Al2LuYO6 in R3, #146 by DFT-PBEsol => average ε_∞ 3.992, long-wavelength refractive index n_∞ averaged over polarisation directions 1.998, birefringence (n_e − n_o) -0.077
LiF in Fm-3m by r²SCAN+D3(BJ)-ATM => average ε_∞ 1.998, long-wavelength refractive index n_∞ averaged over polarisation directions 1.413, birefringence (n_e − n_o) 0.000 [measured: electronic permittivity = 1.92 (rock salt), refractive index = 1.392 (single crystal, visible)]
GaSc2AlB2N6 in Cm by DFT-PBE => average ε_∞ 6.377, long-wavelength refractive index n_∞ averaged over polarisation directions 2.525
Al3Sc2YN6 in Cm, #8 by DFT-PBE => average ε_∞ 7.925, long-wavelength refractive index n_∞ averaged over polarisation directions 2.815
Y2Sc3AlIn2N8 in Pmm2 by DFT-r2SCAN => average ε_∞ 8.234, long-wavelength refractive index n_∞ averaged over polarisation directions 2.869
BiAsF10 in P4/m, #83 by r²SCAN+D3(BJ) => average ε_∞ 2.215, long-wavelength refractive index n_∞ averaged over polarisation directions 1.488, birefringence (n_e − n_o) 0.067
Ti2HfSr2BaO9 in P-3m1, #164 by DFT-PBE => average ε_∞ 5.639, long-wavelength refractive index n_∞ averaged over polarisation directions 2.375, birefringence (n_e − n_o) -0.008
BiF5 in I4/m, #87 by r²SCAN+D3(BJ) => average ε_∞ 2.445, long-wavelength refractive index n_∞ averaged over polarisation directions 1.564, birefringence (n_e − n_o) 0.035
Be4SeS3 in P-43m, #215 by DFT-PBE => average ε_∞ 5.445, long-wavelength refractive index n_∞ averaged over polarisation directions 2.333, birefringence (n_e − n_o) 0.000
In2Ga3BAl2P8 in Pm, #6 by DFT-PBEsol (remark: doubtful) => average ε_∞ 10.74, long-wavelength refractive index n_∞ averaged over polarisation directions 3.277
TiZrSr2O6 in P4/m, #83 by DFT-PBEsol => average ε_∞ 5.418, long-wavelength refractive index n_∞ averaged over polarisation directions 2.328, birefringence (n_e − n_o) 0.019
GaAlAg2Te4 in I-4, #82 by DFT-PBEsol (remark: doubtful) => average ε_∞ 10.87, long-wavelength refractive index n_∞ averaged over polarisation directions 3.296